Computed values

| Crystal | Space group | Functional | Result |
|---|---|---|---|
| K3BS3O12 | Ibca, orthorhombic | r²SCAN + spin-orbit coupling | hole-band spin splitting 0.00 meV; k-linear spin-splitting coefficient of the valence band 0.00 eV Å; spin splitting of the conduction band 0.00 meV; spin-splitting parameter α of the conduction band 0.00 eV Å |
| Ca2Ge3O8 | C2/m, monoclinic | r²SCAN shifted to the HSE06 gap | static index of refraction (electronic only) 1.81; optical permittivity ε_opt 3.27; real refractive index (589 nm) 1.83; Δn (long-wavelength limit) 0.030; 589 nm birefringence 0.031; Abbe's number 54 |
| K2PbI4 | Cmmm | DFT (r2SCAN) | r2SCAN band gap before spin-orbit correction 3.32 eV |
| Ni14RhZn | Amm2, orthorhombic | DFT (r2SCAN) | N_3d(EF) of Ni in states/(eV·Ni atom) 1.13; N_4d(EF) of Rh in states/(eV·Rh atom) 0.81; N_3d(EF) of Zn in states/(eV·Zn atom) 0.019 |
| Na5Zr2F13 | C2/m | DFT (r2SCAN) | VB1–VB2 splitting 0.00 eV |
| MnNbTe2 | Cmce, orthorhombic | hybrid DFT (HSE06) | theoretical band-gap energy 0.00 eV |
| Cs2LiMn(CN)6 | Fm-3m, cubic | DFT (r2SCAN) | magnetic moment 0.00 μB per atom |
| Mn3O2F6 | Pc | r²SCAN+U | magnetisation μ0M 1.03 T |
| Li3CmSe3 | R-3 | DFT (r2SCAN) | energy separation to the next valence band of the same spin 0.01 eV |
| Y3RhIr2Zn3 | P-62m, hexagonal | DFT (r2SCAN) | width of the photon-energy range with hyperbolic dispersion 0.00 eV; mean interband ε″ (800–2500 nm) 41 |
| Ca2FeTa2O8 | C2/c, monoclinic | r²SCAN+U | elastic constant C11 141 GPa; elastic constant C12 73.6 GPa; elastic constant C13 75.1 GPa; elastic constant C22 135 GPa; elastic constant C23 107 GPa; elastic constant C33 260 GPa |
| YMg2Pt | Cmcm, orthorhombic | DFT (r2SCAN) | width of the photon-energy range with hyperbolic dispersion 0.00 eV; mean interband ε″ (800–2500 nm) 38 |